Simulation summary

formula & space group & case & expt. & functional & result \\
\hline
TbScTe & P4/nmm, no. 129 & (101) facet & - & r2SCAN+rVV10 & γ_surf 1.15 J m-2 \\
ZnAlPS & R3m & - & - & HSEsol & average volume per atom 19.7 Å³ per atom \\
bismuth antimonate & P-1, no. 2 & (001) facet & - & DFT-r2SCAN & ionization potential (IP) 5.84 eV \\
GaC3NH12 & R3m & (10-10) surface & - & r2SCAN+rVV10 & γ_surf 0.10 J m-2 \\
YAu6Si2 & P4/mmm, no. 123 & - & - & DFT-r2SCAN & formation enthalpy -0.36 eV/atom \\
CdSiAsP & I2_12_12_1, no. 24 & - & - & DFT-r2SCAN & bulk elastic modulus 75 GPa \\
LuInO3 & P6_3cm, no. 185 & - & density 8.3 g/cm³ & DFT-HSE06 & calculated smallest direct band-gap energy E_g,dir 3.60 eV; mass density 8.27 g/cm3; formation energy with respect to competing phases 25 meV per atom \\
Ta3Te2 & I4/mmm, no. 139 & - & - & DFT-r2SCAN & width of the hyperbolic energy window 0.28 eV; C* 3; L* value 75; a* 0.00; CIELAB b* 3; lowest principal plasma energy 1.83 eV \\
Zr2CuSi2 & C2/m, no. 12 & (311) facet & - & DFT-r2SCAN & γ_surf 1.97 J m-2 \\
RuMo2Se4 & P-1 & (010) surface & - & DFT-r2SCAN & γ_surf 0.31 J m-2 \\
RuTeSe & P2_13, no. 198 & (100) facet & - & r2SCAN+rVV10 & ionization potential (IP) 5.13 eV \\
Fe9Co7 & Pm-3m & - & - & DFT-r2SCAN & average interband ε_2 from 800 to 2500 nm 20.2; spectrally averaged (700–1350 nm) volume-normalised absorption of a small nanosphere in water 5.9 μm² per μm³; spectrally averaged (400–700 nm) volume-normalised absorption of a small nanosphere in water 13.4 μm² per μm³ \\
LiCd2InS4 & Cm, no. 8 & - & - & DFT-r2SCAN & r2SCAN high-frequency relative permittivity 5.00 \\
K2Hf2S5 & C2/m, no. 12 & - & - & r2SCAN+rVV10 & magnetization M 0.00 Bohr magnetons per atom \\
ZnAl2GeN4 & Pmn2_1, no. 31 & temperature: 300 & - & DFT-r2SCAN & maximum directional lattice thermal conductivity at room temperature from the Boltzmann transport equation with r2SCAN 78.99 W/mK; direction-averaged phonon thermal conductivity of the isotopically pure crystal at room temperature from the Boltzmann transport equation with r2SCAN 78.45 W/mK; four-phonon (4ph) share of scattering among the phonons responsible for heat transport at room temperature from the Peierls–Boltzmann equation in r2SCAN 3.0 %; phonon mean-free-path at a normalised accumulated thermal conductivity of 0.5 at room temperature (Peierls–Boltzmann equation, r²SCAN) 620.2 nm; lattice thermal conductivity along the a axis at room temperature from the Boltzmann transport equation with r2SCAN 76.23 W/mK; r2SCAN lattice thermal conductivity κ_L in the b direction at room temperature from the phonon Boltzmann equation 65.13 W/mK \\
KAuSe2 & P4/mbm, no. 127 & - & - & DFT-r2SCAN & maximum directional lattice thermal conductivity at room temperature from the Boltzmann transport equation with r2SCAN 6.92 W/mK \\
Nb3P & Pm-3n, no. 223 & (111) facet & - & DFT-r2SCAN & work function Φ 3.66 eV \\
K3Mn2F7 & I4/mmm, no. 139 & - & - & r2SCAN+U with the gap of HSE06, with independent particles & film k at 365 nm 0.00; real part of the film's complex refractive index at 365 nm 1.47 \\
Heusler Fe2TiSi & - & - & - & mBJ & calculated minimum direct gap minus fundamental gap with the modified Becke–Johnson potential 0.05 eV \\
Y2Cu2Sn & P4/mbm, no. 127 & - & - & MS2 & magnetization M 0.00 Bohr magnetons per atom \\
Zr3FeN & Cmcm, no. 63 & (130) facet & - & DFT-r2SCAN & work function Φ 3.75 eV \\
Ta5Se2 & I4/mmm, no. 139 & - & - & Eliashberg theory (on r2SCAN's linear response, with PBEsol's spin-orbit correction) & Sommerfeld coefficient γ (r2SCAN, SOC-corrected where applicable) 20.84 mJ/(mol K²); anisotropic Eliashberg T_c (r2SCAN, with any spin-orbit correction) 5.8 K; λ 0.77; r2SCAN superconducting transition temperature from isotropic Eliashberg theory including any spin-orbit correction 4.4 K; r2SCAN pairing gap variation over the Fermi surface, with spin-orbit correction if any 74 %; r2SCAN London penetration depth λ_L in the clean limit, including any SOC correction 80 nm \\
PaPdGa5 & P4/mmm & - & - & DFT-r2SCAN & mass density 8.82 g/cm3; formation energy with respect to competing phases -32 meV per atom; E_coh per atom 3.98 eV/atom; DOS at the Fermi level 0.34 per eV per atom \\
Zn3InGaO6 & R3m, no. 160 & - & - & DFT-HSE06 & calculated smallest direct band-gap energy E_g,dir 2.80 eV \\